Computed values

* TiSnPtS6 in P3m1: r²SCAN+rVV10 conduction-band effective mass 0.94 m_e
* SrRhO3 in P63/mmc: HSE06 hybrid DFT ΔE_f -1.6 eV atom⁻¹
* CuF2 in Pa-3: BEEF-vdW ΔE_f -1.6 eV atom⁻¹; vs experiment: CuF2 (distorted rutile): formation enthalpy = -543 kJ/mol
* FeCu2Al4 in R-3m, R-3m-type order, 50% pairs of dissimilar atoms: PET-OMat-S (machine-learned potential) Hill-averaged shear modulus G_H 47.83 GPa, isotropic Young's modulus in the Voigt–Reuss–Hill (VRH) scheme 125.6 GPa, elastic constant C11 202.8 GPa, elastic constant C12 95.57 GPa, elastic constant C13 56.42 GPa, elastic constant C33 189.8 GPa
* SrMgSi4 in P6/mmm: DFT (PBEsol) (remark: without LO-TO splitting) ω_max(Γ) 311 cm⁻¹
* Hg3Ga2O6 in R-3c: SevenNet-0+D3(BJ) (machine-learned potential) ΔE_f -0.8 eV atom⁻¹
* AuPd2CuSn2 in P3m1, -0.5% uniaxial deformation along [1-100]: WC D(E) averaged from about 0.2 eV below to about 0.2 eV above E_F 0.336 states/eV per atom
* Ti2Mn4Al3 in P-3m1: SCAN (remark: doubtful: it includes the strain energy of another functional's geometry) ΔE_f -0.3 eV atom⁻¹
* Cd3ZnS4 in P-43m: DD-r²SCANH calculated band-gap energy 2.7 eV
* scandia (Sc2O3) in C2/m, applied [001]–[010] shear of +2.4%: r2SCAN meta-GGA hole effective mass (harmonic mean over directions) 2.480 m_e, energy difference ΔE with respect to the unstrained lattice 1.527 meV atom⁻¹, stress in shear 1.670 GPa
* KCa2BiO5 in Immm: DFT (PBEsol) (remark: doubtful: two programs disagree under PBEsol) hole effective mass (harmonic mean over directions) 1.925 m_e
* Co4NiCu5 in Cm, ε_biax = +1.2% in the (100) plane: DFT (PBEsol) magnetization M 0.7 μ_B/atom